{"compound": "InGaZnO₄ (R3m) with [Sr_Zn] = 7.7×10²⁰ cm⁻³ (6.25% of all Zn sites)", "system": "Ga, Zn in separate layers, ordered array of neutral dopants, undoped-host r2SCAN cell, site point group Cs", "method": "r²SCAN", "remark": "not checked against measurements", "average distance from Sr to its nearest neighbors [Å]": 2.302, "smallest first-neighbour distance around strontium [Å]": 2.254, "max. Sr NN distance [Å]": 2.318, "Sr off-center displacement [Å]": 0.05, "mean bond distance between the atom to be replaced and its first neighbours in the perfect host crystal [Å]": 1.987, "direction-averaged linear strain of the lattice at zero stress [%]": 0.360}